Calculated properties

[r2SCAN on r2SCAN+rVV10 geometries] freestanding ZrO2 membrane with (-111) faces and 6 cation layers, derived from the monoclinic P21/c polymorph, bare, doped with 1 Nb for Zr and 1 N for O per 44 Å² cell, dopants in the outermost cation layer (remark: not checked against measurements): solution energy of Nb taking up monoclinic NbON and giving off monoclinic ZrO2 = 0.070 eV per Nb, doping-induced change in the vacuum level difference (dopant-side surface minus opposite surface) = -0.15 eV